* α-GaN, substitutional gold impurity at the gallium site, net charge -2 e: DFT-PBEsol (remark: from a small supercell, whose images affect the defect strongly; rough, as an atom is too loosely held to be harmonic) on-site force constant of Au (softest direction) 3.2 eV/Å², on-site force constant of Au (intermediate direction) 3.8 eV/Å², on-site force constant of Au (stiffest direction) 11.3 eV/Å²